r²SCAN+rVV10 run on Rb₂KIrBr₆ (Fm-3m, #225) finished: E(VB) − E(VB−1) = 0.00 eV
r2SCAN meta-GGA run on Ba₂Cu₂In (Cmmm, #65) finished: n(In 5p) per atom summed over filled states = 2.6, DOS-weighted average of E − E_F over occupied In 5p states = -1.11 eV